compound; symmetry; case; theory; remark; result
HfPd₂In; Fm3̄m, No. 225; -; r2SCAN; -; "average DOS within approximately ±0.2 eV of the Fermi level 0.552 states/eV per atom; ⟨vF⟩ 4.877 10⁵ m/s"
TiAg₂In₄; P4/mmm, No. 123; -; r²SCAN+rVV10; -; average DOS within approximately ±0.2 eV of the Fermi level 0.386 states/eV per atom
Ru₄Al₃Ge; P4/mmm, No. 123; -; r2SCAN; -; "average DOS within approximately ±0.2 eV of the Fermi level 0.663 states/eV per atom; Hill-averaged shear modulus GH 109.0 GPa; modulus of elasticity (Hill average) 281.4 GPa; elastic stiffness c11 373.0 GPa; elastic stiffness c12 156.8 GPa; elastic stiffness c13 148.8 GPa"
CaPtP; I41md; -; HSE06; -; "average DOS within approximately ±0.2 eV of the Fermi level 0.258 states/eV per atom; Hill-averaged shear modulus GH 42.07 GPa; modulus of elasticity (Hill average) 111.6 GPa; elastic stiffness c11 141.3 GPa; elastic stiffness c12 67.57 GPa; elastic stiffness c13 91.35 GPa"
HgP₂; P6₃/mmc, No. 194; at 4 GPa; LDA; doubtful: it relaxed to a cell whose proportions differ from the given one's by over 8%; average DOS within approximately ±0.2 eV of the Fermi level 0.234 states/eV per atom
Sc₂ZrN; Immm, No. 71; -; rev-vdW-DF2; -; "average DOS within approximately ±0.2 eV of the Fermi level 0.900 states/eV per atom; ⟨vF⟩ 2.747 10⁵ m/s"
RhIn2; Cmc21; +3% uniaxial strain along [001]; WC; -; average DOS within approximately ±0.2 eV of the Fermi level 0.424 states/eV per atom
Ga₂Al₂N₃As; P3m1, No. 156; biaxially strained by +3% in the (0001) plane, cell otherwise fixed; rMS-RPBEl; -; "average DOS within approximately ±0.2 eV of the Fermi level 0.105 states/eV per atom; E(ε) − E(0) 21.10 meV per atom; average in-plane stress (tensile positive) 7.563 GPa"
NbTiSi; I4/mmm, No. 139; -; LDA; -; average DOS within approximately ±0.2 eV of the Fermi level 0.690 states/eV per atom
GdTeSe₂O; P4/nmm, No. 129; -; PBEsol+U; -; "average DOS within approximately ±0.2 eV of the Fermi level 0.139 states/eV per atom; spin polarisation near the Fermi level 0.16 %; largest atomic spin magnetic moment 6.854 Bohr magnetons"
WAl; Pmma; -; PBEsol; -; "average DOS within approximately ±0.2 eV of the Fermi level 0.474 states/eV per atom; ⟨vF⟩ 5.788 10⁵ m/s; isotropically averaged Drude plasma energy 6.014 eV; orientationally averaged ρλ figure of merit 9.320 10⁻¹⁶ Ω m²"
Ti3Ni3GeSi2; P-62m; on the lattice of Ti3Pd3GeSi2; MS2; -; average DOS within approximately ±0.2 eV of the Fermi level 0.561 states/eV per atom
TiB₃; C2/m, No. 12; -; LDA; -; average DOS within approximately ±0.2 eV of the Fermi level 0.206 states/eV per atom
CuGaAl; F4̄3m, No. 216; -; r2SCAN; -; "average DOS within approximately ±0.2 eV of the Fermi level 0.256 states/eV per atom; ⟨vF⟩ 12.49 10⁵ m/s; isotropically averaged Drude plasma energy 8.400 eV; orientationally averaged ρλ figure of merit 9.222 10⁻¹⁶ Ω m²"
LaPt3B; P4mm; -; LDA; -; average DOS within approximately ±0.2 eV of the Fermi level 0.128 states/eV per atom
TaV₃CN; Imm2, No. 44; same cell size and shape as TaMo₃CN; HSEsol+SOC; -; average DOS within approximately ±0.2 eV of the Fermi level 0.670 states/eV per atom